DFT results

rigid-ion Morse (force field) run on MgO [P3m1] finished: lowest zone-centre optic mode frequency (negative when imaginary) = 77.45 cm-1